Computed values

At the PBEsol (partly with r²SCAN force constants) + T-matrix and Boltzmann transport level, B on In's site in ZnInGaO4 in R3m (ordered model, neutral, B relaxed off the site, like an interstitial beside a vacancy, 1e20 defects/cm³) (remark: the same calculation in r2SCAN missed its lab check; the real, disordered material conducts heat much less well) shows an average phonon-defect relaxation rate 1/τ at 0.5 THz, force-constant change only of 0.13 ns⁻¹, an average phonon-defect relaxation rate 1/τ at 1 THz, force-constant change only of 2.1 ns⁻¹, an average phonon-defect relaxation rate 1/τ at 1.5 THz, force-constant change only of 13 ns⁻¹, an average phonon-defect relaxation rate 1/τ at 2 THz, force-constant change only of 41 ns⁻¹, an average phonon-defect relaxation rate 1/τ at 3 THz, force-constant change only of 120 ns⁻¹ and an average phonon-defect relaxation rate 1/τ at 4 THz, force-constant change only of 110 ns⁻¹.

At the RPBE//rev-vdW-DF2 level, CH3CH2CH2 adsorbed on the ScSi (010) face terminated by scandium and silicon (c axis shortest, b axis longest) (remark: the same calculation in rev-vdW-DF2 missed its lab check; the program warned about an electronic state) shows a ΔEf [CH4(g)/H2(g) reference] of 2.11 eV.

According to PBEsol, the band of the scissor of NH2 bonded to Si (one mode per cell) at the reacting site after the step N-HfCl3* + NH3 → N-HfCl2(NH2)* + HCl (earlier: HfCl4 binds at N-H and loses Cl as HCl) on β-Si3N4(0001) with 6.0 NH2 and 6.0 NH per nm² (1.5 nm² cell) (remark: not checked against measurements; the product may have lower forms) has a per-cell infrared absorption intensity for light polarized normal to the surface of 20 km/mol.

According to HSE06 at r²SCAN's lattice, the (N_C + N_C) complex in 4H-silicon carbide (4H polytype, charge 0, Cs symmetry, local vibrational mode: the 2nd highest of 2, in a phonon gap) (remark: its lab check passed, but had no case like this) has a harmonic frequency of 678 cm⁻¹.

According to rev-vdW-DF2//r²SCAN+rVV10, MoCl5 adsorbed on a full inhibitor layer of aniline (bound by aniline + OH* → C6H6N* + H2O; 2.7 per nm²) on amorphous MoO3 with 4.1 × 10¹⁴ OH/cm² (model of Mo native oxide) (1.46 nm² surface unit cell) (remark: not checked against measurements; one patch of a glass that a learned potential made) has an E_ads of the molecule (negative = bound) of -1.04 eV.

At the rev-vdW-DF2//r²SCAN+rVV10 level, the reaction Al* + F* + HCl(g) → AlCl* + HF(g) at a top Al atom (originally bonded to 5 F) on (11-20) surface of α-AlF3 (surface unit cell of 1.39 nm²) (remark: not checked against measurements) shows a ΔE_rxn for the ligand-uptake step of 0.28 eV.

At the PBE0-D3(BJ)//ωB97X-D3(BJ) level, the gas-phase dissociative ionization e⁻ + SiI(NMe2)3 → Si(NMe2)3 + I⁺ + 2 e⁻ (remark: not checked against measurements) shows a thermochemical threshold at 0 K of 13.91 eV.

At the optB88-vdW//rev-vdW-DF2 level, the reaction cyclo[C(CH3)CH2CH2CH2CH2]* → cyclo[C(CH3)CH2CH2CH2CH]* + H* on Ru(0001) (remark: the same calculation in rev-vdW-DF2 missed its lab check) shows a forward barrier Ea,fwd, referenced to the adsorbed reactant of 0.41 eV.

According to PBE0-D3(BJ) on r²SCAN+rVV10 geometries, the reaction P=O + HF → P(F)-OH of one molecule with one P=O bond in BPSG oxide with atomic ratios B/Si = 3/14 and P/Si = 2/14 (simulation cell Si28B6P4O75) (lowest value found among bonds of this type) (remark: the same calculation in r2SCAN+rVV10 missed its lab check on reaction energies; the glass is a bond-switching model) has a ΔEr with respect to the isolated gas molecule and the empty glass host (exothermic if < 0) of -0.46 eV.

At the r2SCAN level, Si on Hf's site in HfZrO4 in Cmmm (remark: this charge state isn't settled) shows a silicon Bader net charge at a total defect charge of +3 of 3.33 e, a silicon Bader net charge at a total defect charge of 0 of 3.27 e, a silicon Bader net charge at a total defect charge of -1 of 3.22 e and a silicon Bader net charge at a total defect charge of -2 of 3.26 e.

At the PBEsol level, (Y, F)-codoped Pbcn HfO2 with 3.12% of the cations replaced by Y and 1.56% of the anions by F (unstressed, disorder represented by a single Hf31YO63F quasirandom cell) (remark: not checked against measurements) shows an energy relative to the polar orthorhombic Pca2_1 phase of 68.5 meV per formula unit.

According to transition-state theory on HSE06-D3(BJ)//r²SCAN+rVV10, aniline adsorbed on pristine amorphous HfO2 (1.19 nm² periodic slab, gas held at 10 Pa) (remark: not checked against measurements; one patch of a glass that a learned potential made) has a base-10 logarithm of the equilibrium fractional coverage of the intact adsorbate at 250 °C, without reactions of 0.0.

According to harmonic transition-state theory on r²SCAN+rVV10//rev-vdW-DF2, the elementary step cyclo[CCHCH(O)CHCHCH]* → cyclo[CCCH(O)CHCHCH]* + H* on the Mo(321) surface (remark: the same calculation in rev-vdW-DF2 missed its lab check on barriers) has a log10 of the forward rate constant in s⁻¹ at 200 °C of 12.3, a log10 of the forward rate constant in s⁻¹ at 300 °C of 12.5, a log10 of the forward rate constant in s⁻¹ at 400 °C of 12.7 and a log10 kb (s⁻¹ per site, unit coverages) at 300 °C of 2.7.

According to DD-r²SCAN + one-dimensional multiphonon theory with HSE06 coupling, Ge_Zr in m-zirconium dioxide (spin magnetic moments of 1 and 0 μB in charge states -1 and -2, respectively) (remark: one charge is never the lowest (negative U); such values missed their lab check badly, and real capture can be far faster) has a direct multiphonon-emission cross section for conduction-band electron capture at 300 K, q = -1 of 5.6e-18 cm².

At the transition-state theory on rev-vdW-DF2 on r²SCAN+rVV10 geometries level, one H2O molecule in Si32P4O74 model of phosphosilicate glass with one phosphorus atom per eight silicon atoms (remark: not checked against measurements; the glass is a bond-switching model; uncertain by an order of magnitude or more; a real film may be far more permeable; in some cells a lower path may be missing, or one of the path's saddles is unconfirmed, so the barrier may be too low) shows a 5-cell median of log₁₀ permeability at 200 °C in the dilute limit, with permeability in mol·m/(m²·s·Pa) of -19.5, a 5-cell median of log₁₀ permeability at 400 °C in the dilute limit, with permeability in mol·m/(m²·s·Pa) of -18.3 and a 5-cell median of log₁₀ permeability at 900 °C in the dilute limit, with permeability in mol·m/(m²·s·Pa) of -16.9.

At the harmonic transition-state theory on r²SCAN+rVV10//rev-vdW-DF2 level, iodine transfer from adsorbed SiI2N(C(CH3)(NCH3))(CH3) to the Co/Si-terminated CoSi(100) surface leaving adsorbed SiIN(C(CH3)(NCH3))(CH3) (remark: the same calculation in rev-vdW-DF2 missed its lab check on barriers; an adsorbate has partly split; close to its periodic image, so may depend on the cell's size; the saddle has no imaginary mode on a rigid slab; the slab's lower magnetic state isn't used) shows a log10 kb (s⁻¹ per site, unit coverages) at 300 °C of 7.7.

At the HSE06 on r²SCAN geometries level, an O atom (neighbours Zn at 1.87 Å (which has 2 O), Zn at 2.01 Å (4 O), Zn at 2.05 Å (4 O), Zn at 2.12 Å (4 O); 3.01 Å from the defect) at an O vacancy (charge +1; the missing O was bonded to 4 Zn; nearest metals Zn at 1.7 Å, Zn at 1.9 Å, Zn at 2.1 Å, Zn at 2.5 Å and Zn at 3.4 Å) in amorphous ternary oxide containing gallium and zinc in a mole ratio of 1 to 5 (remark: not checked against measurements; a learned potential made the glass; this form is never the stable one in HSE06) shows a one-third of the trace of the ¹⁷O hyperfine tensor of -19.9 MHz, a ¹⁷O hyperfine principal value (smallest in magnitude) of -10.6 MHz, a ¹⁷O hyperfine principal value (intermediate in magnitude) of -10.9 MHz and a largest-magnitude principal value of the ¹⁷O hyperfine tensor of -38.4 MHz.

According to scalar-relativistic r²SCAN, an isolated neutral Xe–Pb atom pair (putative electronic ground state) has an E_HOMO at R = 0.9 Å of -2.39 eV, an E_HOMO at R = 1 Å of -2.71 eV, an E_HOMO at R = 1.1 Å of -3.00 eV, an E_HOMO at R = 1.2 Å of -3.23 eV, an E_HOMO at R = 1.3 Å of -3.41 eV and an E_HOMO at R = 1.4 Å of -3.52 eV.

According to RPBE on rescaled rev-vdW-DF2 geometries, Mg in place of one Rh atom 1.2 Å below the Rh(110) surface (remark: the same calculation in rev-vdW-DF2 missed its lab check on pure metals) has a substitution energy E_sub (Mg on the Rh site, elemental solid reference states) of -0.98 eV and a segregation energy relative to the equivalent site 5.2 Å below the surface (negative if this site is favored) of -0.17 eV.

According to scalar-relativistic Hartree-Fock, an isolated neutral Mg–Co atom pair (lowest-energy state found, with respect to the isolated atoms) (remark: not checked against measurements) has an interaction potential at an internuclear distance of 0.15 Å of 10958.9 eV, an interaction potential at an internuclear distance of 0.2 Å of 6250.8 eV, an interaction potential at an internuclear distance of 0.25 Å of 3969.2 eV, an interaction potential at an internuclear distance of 0.3 Å of 2646.9 eV, an interaction potential at an internuclear distance of 0.35 Å of 1778.1 eV and an interaction potential at an internuclear distance of 0.4 Å of 1230.7 eV.

At the a collision-limit estimate on ωB97M(2)//PBE0-D3(BJ) level, the gas-phase reaction ZrCp2(OH)2 → ZrCp2(OH) + OH (remark: not checked against measurements) shows a log₁₀ of the upper-bound high-pressure-limit rate coefficient in s⁻¹ at 200 °C of -30.1, a log₁₀ of the upper-bound high-pressure-limit rate coefficient in s⁻¹ at 300 °C of -21.6 and a log₁₀ of the upper-bound high-pressure-limit rate coefficient in s⁻¹ at 400 °C of -15.7.

At the ωB97M(2)//PBE0-D3(BJ) level, the gas-phase reaction cyclo[C(CH3)(SiI3)CHCHCHCH] → cyclo[C(CH2)CHCHCHCH] + SiHI3 (remark: not checked against measurements) shows a ΔrH(298 K) of 145.4 kJ/mol.

At the r²SCAN+SOC level, intermetallic Ni2NbAl in Fm-3m (remark: not checked against measurements; the lattice has imaginary phonons at 295 K in one or more functionals) shows a Sharvin conductance per unit area through the (001) plane of 0.565 ×10¹⁵ S/m², a Sharvin conductance per unit area through the (110) plane of 0.595 ×10¹⁵ S/m², a Sharvin conductance per unit area through the (111) plane of 0.620 ×10¹⁵ S/m² and an orientation-averaged ballistic conductance per unit area of 0.597 ×10¹⁵ S/m².

According to LAK on r²SCAN geometries, a Ga atom (bonded to 5 O and 1 H; to 4 O without the defect; 1.84 Å from the defect) at an O vacancy holding one H (charge +1; as H on metal; the missing O was bonded to 3 Ga; nearest metals Ga at 1.8 Å, Ga at 2.0 Å, Ga at 2.0 Å, Zn at 3.2 Å and Ga at 3.4 Å) in amorphous ternary oxide containing gallium and zinc in a mole ratio of 5 to 1 (remark: such values missed their lab check; a learned potential made the glass; includes a lasting rearrangement of the glass) has a ⁷¹Ga quadrupolar coupling constant C_Q of -21.0 MHz.

At the transition-state theory on rev-vdW-DF2//r²SCAN+rVV10 level, the reaction Ru(chd)(CO)3 → C9H7O3Ru* + H* (by C-H scission, on the surface's metal atoms; Ru(chd)(CO)3 = tricarbonyl(1,3-cyclohexadiene)ruthenium) on bare TiN(100) surface (1.16 nm² periodic slab, gas held at 10 Pa) (remark: this method missed its lab check on sticking probabilities; a higher saddle may lie on the way) shows an Arrhenius activation energy of the reaction from the adsorbed state at 250 °C of 1.12 eV, a lg(k/s⁻¹) for the reaction starting from the adsorbed state, 250 °C of 3.8, a log10(k_rev/s⁻¹) at 250 °C of 4.7 and a log10 of the reactive sticking probability at 250 °C of -6.4.

According to ωB97X-D3(BJ), the transition-state structure for vapor-phase formation of HOSiH2OSiH2OSiH2OSiH2Cl from HCl and cyclo-(OSiH2OSiH2OSiH2OSiH2) (singlet path; second reactant: a molecular model of a siloxane ring of four Si; surface modeled: silica) has an absolute value of the imaginary frequency of 174 cm⁻¹ and a net Hirshfeld charge on the first reactant moiety of -0.17 e.

At the r2SCAN level, the O atom (of those within 4 Å) whose 1s level changes most at an O vacancy holding one H (charge +1) in amorphous multicomponent oxide with In, Ga and Zn cations in a mole ratio of 5:1:3 (remark: such values missed their lab check; a learned potential made the glass; some sites aren't minima in HSE06; some sites include a lasting rearrangement of the glass) shows a mean abs(C_Q) of ¹⁷O over 12 sites of 3.12 MHz, a smallest absolute ¹⁷O quadrupole coupling constant C_Q among 12 sites of 1.27 MHz, a largest absolute ¹⁷O NQCC (C_Q) of 12 oxygen sites of 5.13 MHz, a variability (1 SD) in the magnitude of the ¹⁷O QCC (C_Q) across 12 sites of 1.27 MHz, a size of the quadrupole coupling C_Q of ¹⁷O (mean over the 3 sites where it's bonded to 2 In, 1 Ga and 1 Zn) of 2.51 MHz and a 3-site mean of the magnitude of C_Q = eQV_zz/h for O-17 bound to 3 In and 1 Zn of 1.93 MHz.

According to transition-state theory on rev-vdW-DF2//r²SCAN+rVV10, the reaction Hf(OiPr)4 → Hf(OiPr)3* + OiPr* (Hf(OiPr)4 = tetraisopropoxohafnium) at a full inhibitor layer of acetic acid (bound by AcOH → C2H3O2* + ½ H2; 7.4 per nm²), less one molecule per cell, on W(110) (clean surface) (1.48 nm² periodic slab, gas held at 10 Pa) (remark: not checked against measurements; a higher saddle may lie on the way; the inhibitors move aside, over an unknown barrier; with estimated vibrations) has a lg(k/s⁻¹) for the reaction starting from the adsorbed state, 250 °C of -26.9.

At the r²SCAN ΔSCF on r²SCAN+rVV10 geometries level, a surface Cu atom (bonded to 9 Cu, and to O of the adsorbate; 0.1 Å above the adsorbate-free surface's top heavy atom) beside intact adsorbed SiMe3(OMe) on bare Cu(111) slab (θ = 1.14 nm⁻²) (remark: its lab check passed, but had no case like this) shows a Cu 2p3/2 binding energy (referenced to the Fermi level, calibrated to one measured line) of 932.41 eV, a ΔBE(Cu 2p3/2) vs. the substrate peak of -0.39 eV, an initial-state contribution to the Cu 2p3/2 core-level shift relative to the substrate peak of -0.46 eV and a final-state contribution to the Cu 2p3/2 core-level shift relative to the substrate peak of 0.07 eV.

According to r2SCAN, an O atom (bonded to 3 In and 1 Zn; 2.92 Å from the defect) at an O vacancy holding one H (charge -1; as H on metal; the missing O was bonded to 2 Ga and 1 Zn; nearest metals Zn at 1.7 Å, Ga at 1.8 Å, Ga at 2.6 Å, Zn at 2.9 Å and In at 3.2 Å) in amorphous multicomponent oxide with In, Ga and Zn cations in a mole ratio of 2:1:2 (remark: such values missed their lab check; a learned potential made the glass; it may ionize in a larger cell; metals trap two of the electrons, and in HSE06 such forms are almost never as stable as charge +1; includes a lasting rearrangement of the glass) has a NQCC C_Q for ¹⁷O of 4.20 MHz and an asymmetry parameter η of the electric field gradient tensor of 0.32.

According to TASK on r²SCAN geometries, hexagonal SiC (4H, P6₃mc) containing 7.6×10²⁰ Bi atoms/cm³ in place of 1.56% of the Si atoms (uncharged dopants in a regular array, each on a quasi-cubic site next to 4 carbon atoms, r2SCAN lattice as before doping, 3m symmetry at the dopant, SOC ignored) (remark: not checked against measurements; another form is close in energy, and other methods may prefer it) has a computed doped-minus-undoped band gap difference using the host-like band edges of -0.006 eV.

According to LAK on r²SCAN geometries, a Zn atom (neighbours O at 1.89, 1.96 and 2.16 Å; H at 1.69 Å; nearest metal Ga at 2.64 Å; 1.69 Å from the defect) at an O vacancy holding one H (charge 0; as H on metal; the missing O was bonded to 2 In, 1 Ga and 1 Zn; nearest metals Zn at 2.1 Å, In at 2.2 Å, In at 2.2 Å, Ga at 2.2 Å and Zn at 3.4 Å) in amorphous multicomponent oxide with In, Ga and Zn cations in a mole ratio of 2:1:3 (remark: a learned potential made the glass; this form is never the stable one in HSE06) has a s-channel spin population in the atom's projector augmented-wave sphere of 0.010 electrons, a p component of the local spin magnetization in the PAW sphere of 0.015 electrons and a nd↑ − nd↓ in the atom's PAW sphere of 0.006 electrons.